First-principles data

With DD-PBE0 on HSE06 geometries, we obtain for Tc in an interstitial position in diamond cubic silicon (charge 0, spin 1/2, about D2d symmetry, nucleus: Si with 4 Si at 2.33 to 2.36 Å, 4.78 Å from the atom with the most spin, mean of 4 alike) (remark: sensitive to the k-mesh) a net spin on the atom (in its Voronoi cell) of 0.005 electrons.